DFT results

compound	space group	system	theory	result
Fe5Co2Ni	Cmm2	-1% uniaxial strain along [100]	PBEsol	electronic DOS in a window of about ±0.2 eV centered on the Fermi energy 1.149 states/eV per atom; spin polarisation near the Fermi level -32.73 %; largest single-site spin moment (m_max) 2.398 μ_B; energy difference ΔE with respect to the unstrained lattice 0.350 meV/atom; longitudinal stress in uniaxial tension (+) or compression (−) -1.033 GPa
MnVSe3	P21/m, No. 11	+1.5% biaxial strain in the (001) plane	r²SCAN	electronic DOS in a window of about ±0.2 eV centered on the Fermi energy 0.355 states/eV per atom; largest single-site spin moment (m_max) 3.832 μ_B
ZrTa2Se4Te2	P3m1, No. 156	-	rev-vdW-DF2	electronic DOS in a window of about ±0.2 eV centered on the Fermi energy 0.584 states/eV per atom
W2Mo5	I4/mmm, No. 139	-	PBEsol	electronic DOS in a window of about ±0.2 eV centered on the Fermi energy 0.587 states/eV per atom; isotropic shear modulus μ (Hill approximation) 134.3 GPa; polycrystalline Young's modulus (Hill) 349.6 GPa; single-crystal elastic constant C11 510.0 GPa; single-crystal elastic constant C12 184.9 GPa; single-crystal elastic constant C13 183.9 GPa
Ni4AuIn	C2/m, No. 12	-	vdW-DF-C09	electronic DOS in a window of about ±0.2 eV centered on the Fermi energy 1.321 states/eV per atom
LaBi	P4/mmm	at 3 GPa	TM	electronic DOS in a window of about ±0.2 eV centered on the Fermi energy 0.486 states/eV per atom
TaIr3Al2	P4/mmm	at 20 GPa	r²SCAN	electronic DOS in a window of about ±0.2 eV centered on the Fermi energy 0.237 states/eV per atom
SiCP2	Pmn21, No. 31	-	r²SCAN+D3(BJ)	electronic DOS in a window of about ±0.2 eV centered on the Fermi energy 0.057 states/eV per atom
Fe7Ni2	P-3m1	+3.6% biaxial strain in the (0001) plane, other dimensions held	r²SCAN	electronic DOS in a window of about ±0.2 eV centered on the Fermi energy 0.581 states/eV per atom; spin polarisation near the Fermi level -52.71 %; largest single-site spin moment (m_max) 3.103 μ_B; orbital magnetic moment of the most magnetic element 0.051 μ_B; energy difference ΔE with respect to the unstrained lattice 38.01 meV/atom; ⟨σ_∥⟩ (tension positive) 13.33 GPa
Hf2NbWC4	C2/m	-	LAK	electronic DOS in a window of about ±0.2 eV centered on the Fermi energy 0.304 states/eV per atom
ReFeGe	P63/mmc, No. 194	-	r²SCAN	electronic DOS in a window of about ±0.2 eV centered on the Fermi energy 0.807 states/eV per atom; spin polarisation near the Fermi level -48.63 %; largest single-site spin moment (m_max) 2.396 μ_B
U2BiN2	I4/mmm, No. 139	+1.6% biaxial strain in the (001) plane	PBEsol	electronic DOS in a window of about ±0.2 eV centered on the Fermi energy 1.745 states/eV per atom; spin polarisation near the Fermi level 97.34 %; largest single-site spin moment (m_max) 1.204 μ_B; energy difference ΔE with respect to the unstrained lattice 6.851 meV/atom; ⟨σ_∥⟩ (tension positive) 3.529 GPa
Na2IrBr6	Fm-3m	-	HSE12s	electronic DOS in a window of about ±0.2 eV centered on the Fermi energy 0.845 states/eV per atom
YB6	Pm-3m, No. 221	-	vdW-DF-cx	electronic DOS in a window of about ±0.2 eV centered on the Fermi energy 0.122 states/eV per atom
TiNb3Ga4	Pmm2	-	PBEsol	electronic DOS in a window of about ±0.2 eV centered on the Fermi energy 0.403 states/eV per atom; isotropic shear modulus μ (Hill approximation) 72.90 GPa; polycrystalline Young's modulus (Hill) 189.8 GPa; polycrystalline Poisson's ratio ν (Hill average) 0.302; polycrystalline longitudinal elastic wave velocity v_l 5.731 km/s; speed of sound (shear waves, polycrystal) 3.054 km/s
LaNiO3	Imma, No. 74	-	r²SCAN	electronic DOS in a window of about ±0.2 eV centered on the Fermi energy 0.285 states/eV per atom
YAu4Li2	I4/mmm, No. 139	-	PBEsol	electronic DOS in a window of about ±0.2 eV centered on the Fermi energy 0.458 states/eV per atom
Ti2TaNbC3	Cm, No. 8	-	TM	electronic DOS in a window of about ±0.2 eV centered on the Fermi energy 0.349 states/eV per atom
CdRuNi2C	P4/mmm, No. 123	+1.5% uniaxial strain along [100]	r²SCAN+rVV10	electronic DOS in a window of about ±0.2 eV centered on the Fermi energy 0.374 states/eV per atom; energy difference ΔE with respect to the unstrained lattice 2.058 meV/atom; longitudinal stress in uniaxial tension (+) or compression (−) 3.593 GPa
MoPd3Si5	P3m1, No. 156	on the lattice of MoNi3Si5	r²SCAN	electronic DOS in a window of about ±0.2 eV centered on the Fermi energy 0.383 states/eV per atom
WPd2Pt	I4/mmm	-	r²SCAN	electronic DOS in a window of about ±0.2 eV centered on the Fermi energy 0.520 states/eV per atom; avg. Fermi velocity v_F 5.097 10⁵ m/s
PtNiCu3Al5	P4mm	-	MS-B86bl	electronic DOS in a window of about ±0.2 eV centered on the Fermi energy 0.222 states/eV per atom
Sc4SbTe4	I4/m, No. 87	on the lattice of Sc4AsTe4	MVS	electronic DOS in a window of about ±0.2 eV centered on the Fermi energy 0.326 states/eV per atom
rock-salt HgS	Fm-3m	-	OFR2	electronic DOS in a window of about ±0.2 eV centered on the Fermi energy 0.473 states/eV per atom; avg. Fermi velocity v_F 5.301 10⁵ m/s
CdPd5AlGa	I4mm, No. 107	-	PBEsol	electronic DOS in a window of about ±0.2 eV centered on the Fermi energy 0.346 states/eV per atom
Ga2AlP3	F222, No. 22	-	r²SCAN-L	electronic DOS in a window of about ±0.2 eV centered on the Fermi energy 0.323 states/eV per atom
IrCu5	P4/mmm	-	PBEsol	electronic DOS in a window of about ±0.2 eV centered on the Fermi energy 0.641 states/eV per atom; isotropic shear modulus μ (Hill approximation) 66.65 GPa; polycrystalline Young's modulus (Hill) 179.5 GPa; single-crystal elastic constant C11 280.9 GPa; single-crystal elastic constant C12 150.8 GPa; single-crystal elastic constant C13 173.6 GPa
L10 TiIr	-	+1.6% uniaxial strain along [110], other dimensions held	PBEsol	electronic DOS in a window of about ±0.2 eV centered on the Fermi energy 0.987 states/eV per atom; avg. Fermi velocity v_F 4.215 10⁵ m/s; energy difference ΔE with respect to the unstrained lattice 3.168 meV/atom; longitudinal stress in uniaxial tension (+) or compression (−) 5.271 GPa
SrRhCoSnSi	Imm2, No. 44	-	LDA	electronic DOS in a window of about ±0.2 eV centered on the Fermi energy 0.414 states/eV per atom
Ti4CoHg	P4/mmm, No. 123	-	PBEsol	electronic DOS in a window of about ±0.2 eV centered on the Fermi energy 0.727 states/eV per atom; spin polarisation near the Fermi level -2.86 %; largest single-site spin moment (m_max) 0.449 μ_B; magnetocrystalline anisotropy energy (MAE, easy axis positive) 0.001 meV/atom; E_MCA/V (easy axis positive) 0.008 MJ/m³; orbital magnetic moment of the most magnetic element 0.016 μ_B
Hf2WS2Se4	Cm	-	HSE06+D3(BJ)	electronic DOS in a window of about ±0.2 eV centered on the Fermi energy 0.266 states/eV per atom
TaTi	P4/nmm, No. 129	-3% biaxial strain in the (100) plane	r²SCAN	electronic DOS in a window of about ±0.2 eV centered on the Fermi energy 1.788 states/eV per atom; avg. Fermi velocity v_F 3.320 10⁵ m/s; energy difference ΔE with respect to the unstrained lattice 15.42 meV/atom; ⟨σ_∥⟩ (tension positive) -3.831 GPa